First-principles data

An ordered monolayer of the thiol C6H5F9S (R-SH → RS* + ½ H2, R = 1H,1H,2H,2H-perfluorohexyl) on bare Cu(100) (2.25 molecules per nm², 1 per cell) was studied in BEEF-vdW on rev-vdW-DF2 geometries (remark: not checked against measurements; without the metal adatoms that real thiolates bind), where its ΔE_rxn per molecule (vs uncoated surface + gas, negative if favourable) equals -1.52 eV. Within rev-vdW-DF2, an ordered monolayer of the alcohol C18H38O (R-OH → RO* + ½ H2, R = octadecyl) on adsorbate-free Al(111) surface (4.84 molecules per nm², 1 per cell) (remark: not checked against measurements; a thicker slab binds a little more weakly) is found to have a ΔE_rxn per molecule (vs uncoated surface + gas, negative if favourable) of -2.54 eV and a reaction energy per unit area relative to the uncoated surface and gas-phase molecules (negative = favorable) of -12.3 eV/nm². An ordered monolayer of the phosphonic acid C11H26NO3P (R-PO(OH)2 → RPO3H* + H*, R = 11-aminoundecyl, H* on a surface anion) on bare monoclinic ZrO2(-111) (4.51 molecules per nm², 2 per cell) was studied in BEEF-vdW on rev-vdW-DF2 geometries (remark: not checked against measurements; a proton has passed between the heads, so the equation gives their average form), where its ΔE_rxn per molecule (vs uncoated surface + gas, negative if favourable) equals -2.55 eV. Within optB88-vdW on rev-vdW-DF2 geometries, an ordered monolayer of the carboxylic acid C12H22O2 (R-COOH → RCOO* + ½ H2, R = undec-10-enyl) on adsorbate-free Mo(110) surface (4.77 molecules per nm², 1 per cell) (remark: not checked against measurements; a carboxylate has bent over, and binds through its carbon too) is found to have a ΔE_rxn per molecule (vs uncoated surface + gas, negative if favourable) of -3.52 eV. Within rev-vdW-DF2, an ordered monolayer of C6H6O (R-OH → RO* + ½ H2, R = phenyl) on adsorbate-free Pt(111) surface (3.75 molecules per nm², 1 per cell) (remark: not checked against measurements) is found to have a ΔE_rxn per molecule (vs uncoated surface + gas, negative if favourable) of -0.35 eV, a reaction energy per unit area relative to the uncoated surface and gas-phase molecules (negative = favorable) of -1.3 eV/nm² and a surface work function prior to functionalisation of 5.98 eV. An ordered monolayer of the aminosilane C14H16F17NSi (O-H* + R-SiMe2(NMe2) → O-SiMe2R* + HNMe2, R = 1H,1H,2H,2H-perfluorodecyl) on Si(111), with one OH on each top Si atom (2.23 molecules per nm², 2 per cell) was studied in r²SCAN+rVV10 on rev-vdW-DF2 geometries (remark: not checked against measurements), where its ΔE_rxn per molecule (vs uncoated surface + gas, negative if favourable) equals -1.59 eV. Within rev-vdW-DF2, an ordered monolayer of the amine C6H7N (R-NH2 → RNH2*, R = phenyl) on bare tetragonal SrTiO3(001), SrO-ended (3.3 molecules per nm², 1 per cell) (remark: not checked against measurements) is found to have a ΔE_rxn per molecule (vs uncoated surface + gas, negative if favourable) of -1.08 eV and a reaction energy per unit area relative to the uncoated surface and gas-phase molecules (negative = favorable) of -3.6 eV/nm². An ordered monolayer of the phosphonic acid C12H27O3P (R-PO(OH)2 → RPO3H* + H*, R = dodecyl, H* on a surface anion) on bare (100) surface of MgO (4.55 molecules per nm², 2 per cell) was studied in BEEF-vdW on rev-vdW-DF2 geometries (remark: not checked against measurements; protons moved, so the layer isn't quite the equation's product; the molecules pull a cation off the surface, and may etch it), where its ΔE_rxn per molecule (vs uncoated surface + gas, negative if favourable) equals -2.89 eV.